1. amorphous InGaZnO4, In atom (bonded to 5 O; 3.64 Å from the defect) at interstitial H (charge -1; as a hydroxyl; nearest metals In at 2.5 Å, Ga at 2.6 Å, Ga at 2.7 Å, In at 2.8 Å and Ga at 2.9 Å): LAK on r2SCAN geometries (remark: such values missed their lab check, which had only other elements; a learned potential made the glass; metals trap two of the electrons, and in HSE06 such forms are almost never as stable as charge +1) quadrupole coupling C_Q of ¹¹⁵In 126 MHz
2. HCOOH on the clean, siloxane-closed (0001) surface of α-quartz SiO₂, molecular adsorption, coverage 0.70 nm⁻²: r2SCAN+rVV10 net Bader charge on the adsorbate -0.01 e, vacuum level shift on adsorption 0.00 eV
3. N at the symmetric [11̄00] tilt grain boundary with (112̄2) boundary plane in hcp Ru, Γ = 1/0.95 atoms/nm²: PBEsol (remark: only its sign in r2SCAN was checked against measurements) Rice-Wang change in the work of separation per solute atom (negative if embrittling) (solute left where the cleavage finds it) -2.12 eV
4. monoclinic HfO2 (P21/c), C on O's site next to Sr on Hf's site, charge +4, at a 3-fold site of O, C1 symmetry, local vibrational mode: the 2nd highest of 4: RPBE at r2SCAN's lattice (remark: its lab check passed, but had no case like this) harmonic wavenumber 1397 cm-1